| crystal | symmetry | system | functional | remark | γ_surf [J m⁻²] | experiment |
|---|---|---|---|---|---|---|
| Ir1 Zr2 | I4/mcm, #140 | (101) surface, 10.6 Å film | optB88-vdW | - | 2.04 | - |
| Li1 Mg2 Pt1 | Fm3̄m, #225 | (110) surface, 9.0 Å film | WC | doubtful: it includes the strain energy of another functional's geometry | 1.07 | - |
| GeSiO4 | P-421m | (100) surface, 8.7 Å film | PBE+D3(BJ) | doubtful: it includes the strain energy of another functional's geometry | 1.26 | - |
| Sn2SbCl | R-3m | (11-20) surface, 4.5 Å film | PET-OMAD-S (machine-learned potential) | - | 0.30 | - |
| half-Heusler ScPdSb | - | (110) surface, 6.7 Å film | SevenNet-0 (machine-learned potential) | - | 0.98 | - |
| NiAs-type CrTe | - | (101̄0) surface, 14.0 Å film | revPBE | doubtful: it includes the strain energy of another functional's geometry | 0.25 | - |
| Ag2 Al2 Cu1 | Immm, #71 | (010) surface, 5.9 Å film | DFT-LDA | doubtful: it includes the strain energy of another functional's geometry | 1.42 | - |
| LiBC | P63/mmc | (11-20) surface, 8.2 Å film | r2SCAN meta-GGA | doubtful: it includes the strain energy of another functional's geometry | 2.83 | - |
| Al1 Th2 | I4/mcm, #140 | (101) surface, 6.7 Å film | r2SCAN+SOC | doubtful: it includes the strain energy of another functional's geometry | 1.32 | - |
| Ru2 Ta1 Ti1 | P4/mmm, #123 | (110) surface, 6.5 Å film | r2SCAN meta-GGA | doubtful: it includes the strain energy of another functional's geometry | 2.43 | - |
| C1 Ge1 Si2 | R3m, #160 | (112̄0) surface, 5.0 Å film | DFT-LDA | doubtful: it includes the strain energy of another functional's geometry | 1.00 | - |
| YGaAl2N4 | C2/m | (010) surface, 4.6 Å film | PET-OMat-S (machine-learned potential) | - | 2.10 | - |
| NiCu3 | Pmmm | (110) surface, 8.3 Å film | DFT (PBEsol) | doubtful: it includes the strain energy of another functional's geometry | 1.82 | - |
| Ge4 Si2 Ta3 | C2, #5 | (001) surface, 20.0 Å film | PET-OMat-S (machine-learned potential) | - | 1.75 | - |
| cubic NbC | - | (001) surface, 13.5 Å film | MEAM (force field) | - | 2.46 | NbC (Fm-3m): mean surface energy = 2.35 J/m² |
| 6H-ZnS | P63mc | (10-10) surface, 4.4 Å film | CHGNet 0.3.0 (machine-learned potential) | - | 0.59 | - |